Simulation summary

At the transition-state theory on PBEsol with r²SCAN+rVV10's prefactor level, a lone copper adatom at an A step on Cu(111) whose edge has antimony in every second site (remark: the same calculation in r2SCAN+rVV10 missed its lab check on barriers; the adatom is metastable, as it's lower once it enters or rearranges the surface; the added element's arrangement is assumed; only a scale, as the barrier is under 3 kT) shows a rate per path of hopping on the terrace (100 °C) of 1.2e+11 s⁻¹, a rate per path of hopping on the terrace (250 °C) of 2.8e+11 s⁻¹ and a rate per path of hopping on the terrace (400 °C) of 4.3e+11 s⁻¹.
According to transition-state theory on RPBE with r²SCAN+rVV10's prefactor, an isolated Cu atom adsorbed at the B-type ledge of Ir(111) (triangular microfacet geometry) (remark: the same calculation in r2SCAN+rVV10 missed its lab check on barriers; only a scale, as the barrier is under 3 kT) has a rate per path of hopping on the terrace (400 °C) of 2e+11 s⁻¹.
According to transition-state theory on RPBE with PBEsol's prefactor, Rh/Rh(111), single adatom at a B-type step with alternating Rh and Zn edge atoms (remark: the same calculation in r2SCAN+rVV10 missed its lab check on barriers; the adatom is metastable, as it's lower once it enters or rearranges the surface; the added element's arrangement is assumed) has a rate per path of hopping on the terrace (25 °C) of 2.1e+09 s⁻¹, a rate per path of hopping on the terrace (100 °C) of 8.4e+09 s⁻¹, a rate per path of hopping on the terrace (250 °C) of 4.1e+10 s⁻¹ and a rate per path of hopping on the terrace (400 °C) of 1e+11 s⁻¹.